First-principles data

Calculations on an ordered monolayer of the carboxylic acid C9H18O2 (R-COOH → RCOO* + ½ H2, R = octyl) on bare Co(0001) substrate (areal density 5.44 nm⁻², 2-molecule supercell) with rev-vdW-DF2 (remark: not checked against measurements; uncertain by about 0.2 μB) yield a m_spin(coated FM slab) − m_spin(uncoated FM slab) of -0.1 μB per molecule.

Calculations on CuZr₂ (space group I4/mmm) (at the r2SCAN equilibrium geometry) with r2SCAN with spin–orbit coupling + Boltzmann transport with a constant relaxation time (remark: the same calculation in r2SCAN missed its lab check on Hall coefficients for a constant mean free path; the lattice has imaginary phonons at 295 K in one or more functionals; the mean Hall coefficient's sign depends on the scattering that is assumed) yield an ordinary Hall coefficient for B ∥ a and ωcτ ≪ 1 at 295 K (RH < 0 for electrons) of 0.936 ×10⁻¹⁰ m³/C, a weak-field ordinary Hall constant at 295 K for a c-axis field (positive if hole-like) of -1.44 ×10⁻¹⁰ m³/C and an ordinary Hall effect (OHE) coefficient averaged over orientations at 295 K (weak field, negative for electrons) of 0.144 ×10⁻¹⁰ m³/C.

Calculations on an O atom (bonded to 2 In and 1 Ga; 2.83 Å from the defect) at an O vacancy holding two H (charge +2; as one H on metal and a hydroxyl; the missing O was bonded to 3 In and 1 Ga; nearest metals Ga at 1.9 Å, In at 2.3 Å, In at 2.4 Å, In at 2.6 Å and In at 3.5 Å) in low-density non-crystalline InGaZnO₄ (mass density 5.53 g/cm³) with r²SCAN (remark: not checked against measurements; a learned potential made the glass; includes a lasting rearrangement of the glass; without the cell's charged background, about 0.2 eV higher per unit of positive charge; with the core hole its sign may differ) yield an initial-state O 1s core-level binding energy shift relative to the O average in the defect-free film of -0.09 eV and a defect-induced initial-state shift in the O 1s binding energy of the same atom of 0.14 eV.

Calculations on gaseous PF3 (10 Pa in N₂ carrier gas at 100 Pa) with unimolecular rate theory on r2SCAN-D4//PBE0-D3(BJ) (remark: the same calculation in ωB97M-V missed its lab check on main-group rates) yield a common logarithm of the upper bound to the total one-step unimolecular thermal decomposition rate in s⁻¹ at 100 °C of -60.8, a common logarithm of the upper bound to the total one-step unimolecular thermal decomposition rate in s⁻¹ at 200 °C of -45.2, a common logarithm of the upper bound to the total one-step unimolecular thermal decomposition rate in s⁻¹ at 300 °C of -35.1 and a common logarithm of the upper bound to the total one-step unimolecular thermal decomposition rate in s⁻¹ at 400 °C of -28.0.

With DD-r2SCAN, we obtain for a complex of a missing O atom and a missing Sc atom (v_O–v_Sc) in cubic O₃Sc₂ (space group Ia-3) (most stable geometry for each charge state) (remark: not checked against measurements) a lowest of the three principal elastic dipole components, charge -3, Fermi level pinned to the VBM (positive = lattice dilation) of 7.8 eV, a second-largest principal value of the elastic dipole tensor Pij at q = -3 with the Fermi level at the valence band edge (positive sign for expansion) of 8.1 eV and a largest principal elastic dipole component, q = -3, Fermi level referenced to and set at the VBM (positive sign for lattice dilation) of 16.4 eV.

With rev-vdW-DF2 on r2SCAN+rVV10 geometries, we obtain for one NH3 molecule in silicon (amorphous, hydrogenated, 10 at.% H, cell formula H₁₂Si₁₀₈) (lowest-energy solute site in one amorphous cell, centred 2.37 Å from the nearest atom of the solute-free host, minimum solute–host separation r(N–Si) = 2.13 Å) (remark: not checked against measurements; a learned potential made the glass) a solution energy (relative to the free gas, negative if bound) of -0.14 eV.

With harmonic transition-state theory on rev-vdW-DF2, we obtain for CH₂(ads) → CH(ads) + H(ads) on the Cu(111) surface (remark: this method missed its lab check on barriers) a log10 of the forward rate constant in s⁻¹ at 200 °C of 3.5, a log10 of the forward rate constant in s⁻¹ at 300 °C of 5.1, a log10 of the forward rate constant in s⁻¹ at 400 °C of 6.2 and a 300 °C reverse rate constant per site at unit coverages, log10(k/s⁻¹) of 8.7.

With r2SCAN+rVV10, we obtain for ZrO₂ with the monoclinic P21/c structure, Co acceptors on 6.25% of the cation sublattice, O-site vacancies (3.12%) providing charge compensation (cell and ions relaxed to zero stress, single Zr₃₀Co₂O₆₂ SQS cell) an average clamped static dielectric constant of 19.2, a smallest principal component of the clamped static dielectric tensor of 16.0, an intermediate principal static dielectric constant at constant strain of 20.2 and a largest principal static dielectric constant at fixed strain of 21.2.